Eu₂STe (P4/mmm) by PBE -> computed band gap 0.00 eV